compound; symmetry; functional; result
K3CrRh2Se6; C2/m, #12; DFT-r2SCAN; "electrons per atom (filled shells, K 3p) 6.0; band centre from the valence band top (filled shells, K 3p) -14.31 eV; electrons per atom (filled shells, Cr 3d) 4.7; band centre from the valence band top (filled shells, Cr 3d) -1.91 eV; electrons per atom (filled shells, Rh 4d) 8.0; band centre from the valence band top (filled shells, Rh 4d) -2.04 eV"
Ca4In2N; I41/amd, #141; DFT-r2SCAN; resistivity times mean free path along worst axis 125 ×10⁻¹⁶ Ω m²
YIrBi; P-62m, #189; DFT-r2SCAN; "wavelength (dip in reflectance) 550 nm; reflectance (dip in reflectance) 40 %"
double perovskite NaLaFeWO6; -; r2SCAN+U; "bulk over shear modulus 2.49; longitudinal sound speed 5.48 km/s; transverse sound speed 2.80 km/s; mean sound speed 3.14 km/s; Debye temperature 405 K; minimum lattice thermal conductivity 1.2 W/(m K)"
Li5Ni5Co2O12; C2, #5; r2SCAN+U; calculated band gap 0.09 eV
TlAg2MnCl6; P1; r2SCAN+U+rVV10; "field gradient Vzz (Tl) 7.98 ×10²¹ V/m²; field gradient's asymmetry (Tl) 0.26; field gradient Vzz (Mn) -0.46 ×10²¹ V/m²; field gradient's asymmetry (Mn) 0.65; quadrupole coupling size (Mn) 3.64 MHz; highest NQR line (Mn) 1.02 MHz"
Lu(SeO3)F; P21/c, #14; DFT-r2SCAN; "electron density of states mass 2.9 m_e; effective density of conduction states at 300 K 1.2e+20 per cm³; distance to the next conduction band 0.00 eV; hole mass 3.2 m_e; hole density of states mass 7.6 m_e; effective density of valence states at 300 K 5.3e+20 per cm³"
NaPdF4; P21/c, #14; DFT-HSE06; calculated least direct gap 2.73 eV
SrRu2Sb2; I4/mmm, #139; DFT-r2SCAN; mean interband ε2 from 800 to 2500 nm 16
La2Cu15Al2; R-3m; DFT-r2SCAN; "interband ε2 (3 eV) 9.7; interband ε2 (5 eV) 7.0"
ordered Cs0.5Rb0.5Se; P-62m, #189; r2SCAN+rVV10 shifted to the HSE06 gap; "refractive index at long wavelengths 1.88; electronic permittivity 3.53; refractive index at 589 nm 1.97; birefringence at long wavelengths 0.264; birefringence at 589 nm 0.294; onset of direct absorption at 1 per μm 2.57 eV"
Y2SnS; R3m; DFT-r2SCAN; "electrons per atom (filled shells, Y 4d) 2.2; band centre from the Fermi level (filled shells, Y 4d) -2.84 eV; electrons per atom (filled shells, Sn 5s) 1.5; band centre from the Fermi level (filled shells, Sn 5s) -7.33 eV; electrons per atom (filled shells, Sn 5p) 2.8; band centre from the Fermi level (filled shells, Sn 5p) -2.14 eV"